First-principles data

Task: estimate the r2SCAN result for Hg on Al's site in alpha-Al2O3 [R-3c] (net spin 1 μB at charge 0 and 0 μB at charge -1) (remark: the carrier changes its orbital on the way; from an extrapolated curve; such barriers missed their lab check, and real ones can be far lower).
Answer: classical capture barrier from the configuration-coordinate curves (hole capture at charge -1) 0.05 eV

Task: estimate the r2SCAN result for interstitial He at the 90° Shockley partial in Ge [Fd$\bar{3}$m] (Burgers vector 1/6⟨112⟩, line along ⟨110⟩, glide plane (111), core structure: glide set, with the double-period reconstruction, one defect per 16.1 Å of line) (remark: this method missed its lab check in Si).
Answer: binding energy to the dislocation (positive if they attract, charge 0) 0.45 eV

Q: What does B3LYP-D4/C-PCM give for the eighth intermediate in the aqueous cleavage of the Si-N bond of SiF2-NH in the ring SiF2NH(SiH2NH)3 (a cluster model of silicon nitride) by water (helped by H3PO4) (3 further explicit waters, etchant at 1 mol/L, associative path; at this point: adduct)?
A: The Si-N distance (bond to the leaving group) is 1.862 Å, the Si-O distance (new bond) is 1.681 Å and the angle between the new bond and the bond to the leaving group is 112 degrees.

Task: estimate the ωB97M-V/SMD//B3LYP-D4 result for Ge-Si bond breaking by OH⁻(aq) in SiGe modeled as a GeH$_{2}$(SiH$_{3}$)-SiH$_{3}$ cluster (1 M etchant, +6 explicit H2O, direct reaction, no adduct formed) (remark: this method missed its lab check; ωB97M-V's barriers for Ge and SiGe are far above those from measured etch rates).
Answer: gas-phase electronic part of the Gibbs energy barrier at 25 °C 23.2 kJ/mol, continuum solvation part of the Gibbs energy barrier at 25 °C 54.4 kJ/mol, zero-point part of the Gibbs energy barrier at 25 °C -5.8 kJ/mol, thermal enthalpy part of the Gibbs energy barrier at 25 °C 1.5 kJ/mol and entropic (-TΔS) part of the Gibbs energy barrier at 25 °C 47.7 kJ/mol

Task: estimate the PBEsol ΔSCF on r2SCAN+rVV10 geometries result for a surface Ti atom (bonded to H and 9 Ti, and to C of the adsorbate; 0.1 Å above the adsorbate-free surface's top heavy atom) beside reacted SiMe3(NMe2) (split into C5H14NSi (on Ti) and H (on Ti)) on bare Ti(0001) (coverage 0.84 per nm²) (remark: its lab check passed, but had no case like this; other products may be lower).
Answer: core-level Ti 2p3/2 binding energy (from the Fermi level, calibrated to one measured line) 453.78 eV and core-level Ti 2p3/2 binding-energy shift (relative to the substrate's own line) 0.05 eV

Task: estimate the r2SCAN+rVV10 result for a free-standing (101) film of 6 cation layers cut from tetragonal (P42/nmc) Hf0.5Zr0.5O2 (indexed on a 3.6 × 3.6 × 5.2 Å cell, Hf and Zr in alternate planes, bare, doped with 1 Ce for Hf per 45 Å² cell, dopants in the second cation layer) (remark: not checked against measurements).
Answer: mean effective coordination number of Ce 7.8, mean bond length of Ce 2.305 Å, mean Bader charge of Ce 2.40 e and mean change in the bond vectors far from the dopants 0.02 Å

Q: What does DD-r2SCAN give for the Zn-vacancy pair (Zn$_{\mathrm{Ga}}$–V$_{\mathrm{Ga}}$) in InGaZnO$_{4}$ [P2/m] (cation-ordered structure, total magnetic moment 0 μB for q = -2 and 1 μB for q = -3, metastable configuration at q = -2) (remark: one charge is never the lowest (negative U); may be a broken-symmetry spin state; the pair isn't bound at some charges)?
A: The transition level above valence band (-2/-3) is 2.20 eV and the transition level below conduction band (-2/-3) is 1.89 eV.

Q: What does DD-PBE0 on r2SCAN geometries give for interstitially incorporated Ni in amorphous HfSiO$_{4}$ (q = +2, midgap Fermi level, mean over the most stable site in each supercell) (remark: not checked against measurements; a learned potential made the glass)?
A: The solution energy (against a free Ni atom) is -3.60 eV.

Q: What does LAK on r2SCAN geometries give for an O atom (bonded to 2 In and 1 Ga; 3.39 Å from the defect) at an O vacancy (charge +2; the missing O was bonded to 1 In and 2 Ga; nearest metals In at 1.9 Å, Ga at 2.5 Å, Ga at 2.6 Å, Ga at 3.0 Å and Ga at 3.3 Å) in amorphous 2:3:1 indium-gallium-zinc oxide (remark: such values missed their lab check; a learned potential made the glass)?
A: The quadrupole coupling C_Q of ¹⁷O is 5.41 MHz.

Task: estimate the r2SCAN with semicore states result for a Zn atom (bonded to 4 O at 1.93 to 2.06 Å) (the lower in coupling of 2 such) in non-crystalline In-Zn oxide of metal composition In:Zn = 1:5 (pristine, quenched model 4) (remark: such values missed their lab check; a learned potential made the glass).
Answer: quadrupole coupling C_Q of ⁶⁷Zn 16.7 MHz

Task: estimate the binary-encounter-Bethe (BEB) theory on G0W0 levels//ωB97X-D3(BJ) result for gaseous Sn(OAc)2 (name: bis(acetato)tin) (remark: not checked against measurements).
Answer: total electron-impact ionization cross section at 10 eV 0.0925 Å², total electron-impact ionization cross section at 12 eV 0.599 Å², total electron-impact ionization cross section at 15 eV 2.16 Å², total electron-impact ionization cross section at 20 eV 6.09 Å², total electron-impact ionization cross section at 30 eV 12.2 Å² and total electron-impact ionization cross section at 50 eV 17.7 Å²

Task: estimate the RPBE on r2SCAN geometries result for the recoil ejection of F from the surface of Mo(110), with half a layer of O in threefold hollows (2×1), then modified (added F: 3.6 per nm²) (primary knock-on atom F in the topmost position, 3 F–Mo bonds to the slab, directed along the normal toward vacuum, 1.12 nm² cell, 0 K) (remark: the same calculation in r2SCAN missed its lab check on differences between elements' cohesive energies).
Answer: frozen-atom removal energy (to take neutral F far away with every atom frozen) 4.46 eV

Q: What does ωB97X-D3(BJ) give for the pre-reaction complex of the gas-phase protolysis Ti(OH)$_{3}$F + H$_{2}$O → Ti(OH)$_{4}$ + HF (S = 0)?
A: The entropy at 298 K and 1 bar relative to the separated reactants is -140.7 J/(mol K) and the total Hirshfeld charge on the first reactant's atoms is -0.16 e.

Task: estimate the r2SCAN-D4/SMD//B3LYP-D4 result for the Ge–H bond of GeH$_{2}$(SiH$_{3}$)–H, a SiGe cluster model, cleaved by HF$_{2}$⁻ with NH$_{4}$⁺ in water (3 additional explicit water molecules, 1 M preassociated etchant, direct pathway without adduct formation) (remark: this method missed its lab check).
Answer: Gibbs energy of the reactant complex relative to the separated reactants (25 °C) 28.2 kJ/mol, Gibbs energy of the transition state relative to the separated reactants (Ge-F forms, Ge-H breaks and H transfer, 25 °C) 119.7 kJ/mol and Gibbs energy of the product complex relative to the separated reactants (25 °C) 20.5 kJ/mol

Q: What does PBEsol on rescaled r2SCAN geometries give for interstitial N diffusion in VSi$_{2}$ [P6$_{2}$22] (remark: not checked against measurements)?
A: The migration barrier for diffusion in three dimensions (without zero-point energy) is 0.93 eV and the migration barrier for diffusion in three dimensions (with zero-point energy from r2SCAN) is 0.89 eV.

Q: What does DD-r2SCAN give for the Mg-Ti pair (Mg$_{\mathrm{Hf}}$–Ti$_{\mathrm{Hf}}$) in monoclinic HfO$_{2}$ [P2$_{1}$/c] (N↑ − N↓ equivalent to 0 μB at q = -2 and 1 μB at q = -3) (remark: the pair isn't bound at some charges)?
A: The transition level above valence band (-2/-3) is 4.68 eV and the transition level below conduction band (-2/-3) is 1.90 eV.

Q: What does LAK with a full core hole on r2SCAN geometries give for an O atom (neighbours In at 2.11 Å (which has 6 O), In at 2.16 Å (6 O), Zn at 2.27 Å (5 O), In at 2.32 Å (6 O)) in amorphous 3:2:1 indium-gallium-zinc oxide (defect-free, melt-quenched sample 3, broadened by 1 eV, energy scale aligned to the experimental peak of ZnO) (remark: not checked against measurements; a learned potential made the glass)?
A: The peak cross-section of the O K-edge absorption (1st of 2 peaks) is 1.08 Mb and the peak cross-section of the O K-edge absorption (2nd of 2 peaks) is 0.76 Mb.

Task: estimate the HSE06 ΔSCF on r2SCAN geometries result for a random atom in amorphous 5:1:6 indium-gallium-zinc oxide (without defects) (remark: not checked against measurements; a learned potential made the glass).
Answer: core-level Ga 2p binding-energy shift (relative to its element's mean in the defect-free film, mean over 14 sites) -0.02 eV, core-level Ga 2p binding-energy shift (relative to its element's mean in the defect-free film, lowest of 14 sites) -0.39 eV, core-level Ga 2p binding-energy shift (relative to its element's mean in the defect-free film, highest of 14 sites) 0.44 eV, scatter (1σ) of the core-level Ga 2p binding-energy shift (over 14 sites) 0.21 eV, core-level Ga 2p binding-energy shift (relative to its element's mean in the defect-free film, mean over the 9 sites where it's bonded to 4 O) 0.02 eV and core-level Ga 2p binding-energy shift (relative to its element's mean in the defect-free film, mean over the 5 sites where it's bonded to 5 O) -0.09 eV

Q: What does binary-encounter-Bethe (BEB) theory on G0W0 levels//ωB97X-D3(BJ) give for gaseous MgCp(vinyl) (name: (cyclopentadienyl)(vinyl)magnesium) (remark: this method missed its lab check)?
A: The peak total electron-impact ionization cross section is 20.2 Å².

Task: estimate the r2SCAN+rVV10 result for a substrate-free ZrO$_{2}$ film 6 cation layers thick, cut parallel to the (010) plane of the antipolar Pbca crystal (indexed in a 10.1 × 5.3 × 5.1 Å basis, double-sided HF adsorption, 2 per side per 51 Å² cell) (remark: not checked against measurements; the bare film is only metastable).
Answer: energy change from the bare film (per HF taken up, negative if favorable) -2.746 eV

Task: estimate the transition-state theory with Eckart tunneling on PW6B95-D3(BJ)//ωB97X-D3(BJ) result for the oxidative addition RhH(PF$_{3}$)$_{3}$(g) + Si$_{2}$H$_{6}$(g) → RhH(SiH$_{3}$)$_{2}$(PF$_{3}$)$_{3}$(g) (remark: the same calculation in ωB97M-V missed its lab check on rates; overstated, as the saddle lies below the reactants; may be far slower at low pressure).
Answer: log10 of the rate constant in cm³ molecule⁻¹ s⁻¹ (100 °C, high-pressure limit) -14.6, log10 of the rate constant in cm³ molecule⁻¹ s⁻¹ (200 °C, high-pressure limit) -14.7, log10 of the rate constant in cm³ molecule⁻¹ s⁻¹ (300 °C, high-pressure limit) -14.8 and log10 of the rate constant in cm³ molecule⁻¹ s⁻¹ (400 °C, high-pressure limit) -14.8

Task: estimate the LDA result for anatase TiO2 with 1 Pb for Ti and 2 F for O in 16 formula units (lowest arrangement found, stress-free) (remark: the same calculation in r2SCAN+rVV10 missed its lab check; the rutile cell can't hold a distortion that may lower it; these methods wrongly put other TiO2 phases below rutile).
Answer: energy relative to the rutile phase -92.3 meV per formula unit

Task: estimate the RPBE on r2SCAN geometries result for dissolved Nb in WSi$_{2}$ [I4/mmm] (element-rich limits at μ$_{i}$ = μ$_{i}$(pure element) or where a vacancy formation energy reaches zero, other compounds neglected) (remark: not checked against measurements; may not be converged with the cell's size; this route is in doubt).
Answer: equilibrium activation energy of diffusion as an interstitial, from its most stable site (W-rich) 9.67 eV and equilibrium activation energy of diffusion as an interstitial, from its most stable site (Si-rich) 10.57 eV

Task: estimate the DD-PBE0 on r2SCAN geometries result for an extra Ir atom in amorphous SiOₓ with x = 1.5 (charge 0, mean over cells' lowest sites) (remark: not checked against measurements; the glass is a bond-switching model).
Answer: solution energy (against a free Ir atom) -4.92 eV